Calculated properties

HfTe3 (P4/nmm) was studied in SG4, where its computed band gap equals 0.00 eV.
Ag2 Cu2 Pd5 Sn3 (Imm2, #44) (-2.4% uniaxial strain along [001]) was studied in HSE06, where its computed band gap equals 0.00 eV.
Within PBEsol+DMFT, alpha-TiAu (-1% biaxial strain in the (001) plane) is found to have a computed band gap of 0.00 eV.
L12 Pd3Sn (+3% biaxial strain in the (111) plane) was studied in rSCAN, where its computed band gap equals 0.00 eV.
Within HSE06, Cl1 La1 O4 Sb2 (P4/mmm, #123) is found to have a computed band gap of 1.44 eV.
Within r2SCAN, Mn1 Ta4 (I4/m, #87) (on the lattice of Ta4Mo) is found to have a computed band gap of 0.00 eV.
Within LC-ωPBE, Hg1 Pb3 S4 (P-43m, #215) is found to have a computed band gap of 5.04 eV.
When unstrained SiO2 (quartz, P3121) is measured, the band gap is 9.0 eV (approximate). coesite (SiO2) (-1.6% biaxial strain in the (010) plane) was studied in GW (G₀W₀@r²SCAN), where its computed band gap equals 9.09 eV.
Within PBEsol, Cd1 Hg1 S1 Te1 (R3m, #160) (-1% biaxial strain in the (0001) plane) is found to have a computed band gap of 0.00 eV.
Ga1 Li2 Rh1 (F-43m, #216) (+2.4% biaxial strain in the (001) plane, other dimensions held) was studied in rev-vdW-DF2, where its computed band gap equals 0.00 eV.
Experimentally, unstrained Mg2Ge (Fm-3m) has a band gap of 0.57 eV (0 K, indirect). Within HSE06, antifluorite Mg2Ge (+2% uniaxial strain along [001], other dimensions held) is found to have a computed band gap of 0.48 eV.
As2 Cs1 Mg3 P1 Zn1 (Pmm2, #25) was studied in QSGW, where its computed band gap equals 2.16 eV.
Within BLYP, Co1 Ir1 La1 (Imma, #74) (at 20 GPa) is found to have a computed band gap of 0.00 eV.
Hg1 Mg1 Te3 Zn1 (Imm2, #44) was studied in PBEsol, where its computed band gap equals 0.73 eV.
Al2 N1 Zr1 (Cmmm, #65) was studied in HSE06, where its computed band gap equals 0.00 eV.
In the lab, Ca1 O4 V2 (calcium ferrite type, Pnma) shows an optical gap of 0.07 eV (polycrystal, optical conductivity). Ca1 O4 V2 (Cmcm, #63) was studied in LDA (remark: not the ground state; doubtful), where its computed band gap equals 0.00 eV.
Within r²SCAN+D3(BJ), C10H14MgN4O8 (P-1, #2) (+1.5% biaxial strain in the (001) plane, other dimensions held) is found to have a computed band gap of 3.54 eV.
Ga6NP5 (P3m1) was studied in M05, where its computed band gap equals 1.08 eV.
Within HSE06, NbVRu3Pb2 (R3m) is found to have a computed band gap of 0.75 eV.
Ga2 Pd5 Sr1 (Immm, #71) (-2.4% biaxial strain in the (100) plane) was studied in HSE06, where its computed band gap equals 0.00 eV.
In2Ge2S7 (C2/m) was studied in HSE06, where its computed band gap equals 0.78 eV.
Within HSE12, Y2Ni4In3 (P-3m1) is found to have a computed band gap of 0.00 eV.
Within DD-RSH-CAM, C18H16N4O2 (P-1) (at 4 GPa) is found to have a computed band gap of 3.24 eV.
Al2 As3 Ga2 N1 (Cm, #8) (on the lattice of Ga2Al2NP3) was studied in HSE12s, where its computed band gap equals 0.32 eV.